PbSnTeS (Pmmm) by SCAN (remark: doubtful: it includes the strain energy of another functional's geometry) -> energy of mixing from PbSnS2 and PbSnTe2 in the P4/mmm structure 78.50 meV/atom